Simulation summary

Crystal, Space group, Case, Functional, Remark, ΔHf [eV per atom]
NaAg5As2S8, Pm, -, r²SCAN, -, -0.29
NiAgCu2, I4/mmm, -, GGA-PBEsol, -, 0.13
BeAg2SiTe2Se2, C2, -, LDA, -, -0.22
Ag2AuGaF6, C2/m, -, GGA-PBEsol, -, -1.53
HfTiZr4Ga4, P4/m, -, r²SCAN, -, -0.61
Ba2Sr3Nb4O15, P3m1, -, HSE06, -, -3.08
TaMoS3Te, P2/m, "sheet, 1 layer", rVV10, -, -0.72
K2NaCdF6, I4/m, -, HSE06, doubtful: it includes the strain energy of another functional's geometry, -2.30
In2GaAs2Sb, Pm, -, LAK, doubtful: it includes the strain energy of another functional's geometry, -0.37
Ni2AlGe3, C222_1, -, HSE06, -, -0.32
Sn3Ge2, Cm, -, PET-MAD-S 1.6 (machine-learned potential), -, 0.25
Pt2NiIn4, R-3m, -, PET-OMat-S (machine-learned potential), -, -0.34
KAlTe2, C2/c, -, PET-OMAD-S (machine-learned potential), -, -0.74
Nb4Pd3Pt9, Cm, -, GGA-PBEsol, -, -0.65
SrZn2F6, C2/m, -, PET-MAD-S 1.6 (machine-learned potential), -, -3.14
Sc4Co3RuC8, I-42m, -, GGA-PBEsol, -, -0.34